orthorhombic InGa<sub>6</sub>P<sub>7</sub> (space group Imm2, No. 44) ((001) in-plane biaxial strain of +2.4%) was studied in r2SCAN, where its static k value equals 12.1.